Computed values

hexafluoroacetylacetone (enol) adsorbed on bare hexagonal La2O3(0001), coverage 0.83 per nm², intact by r²SCAN+rVV10 => shortest C_ads–La_surf bond distance 2.94 Å, shortest F_ads–La_surf bond distance 2.90 Å, shortest O_ads–La_surf bond distance 2.55 Å, shortest C_ads–O_surf bond distance 1.40 Å